DFT results

When a silicon–carbon divacancy in 4H-SiC (4H polytype, charge 0, spin 1, on the hexagonal site of Si and the quasi-cubic site of C, about Cs symmetry, nucleus: Si with 4 C at 1.83 to 1.91 Å, 1.83 Å from the atom with the most spin, mean of 2 alike, the 2nd highest in isotropic coupling's size of 3 such) is calculated with r2SCAN on HSE06 geometries (remark: the ground state is unsure; the isotropic part lacks core polarization), the ²⁹Si isotropic hyperfine coupling constant is 12.1 MHz and the ²⁹Si dipolar hyperfine coupling T (A∥ = a_iso + 2T) is 0.13 MHz. When a defect pair of a substitutional Pt atom and a substitutional C atom in Si-I (charge -1, spin 1/2, about Cs symmetry, nucleus: Si with 1 Pt at 2.34 Å and 3 Si at 2.36 to 2.41 Å, 2.34 Å from the atom with the most spin, mean of 2 alike) is calculated with PBEsol on HSE06 geometries (remark: rough, as it's sensitive to the k-mesh; the isotropic part lacks core polarization), the ²⁹Si isotropic hyperfine coupling constant is -8.68 MHz and the ²⁹Si dipolar hyperfine coupling T (A∥ = a_iso + 2T) is -2.85 MHz.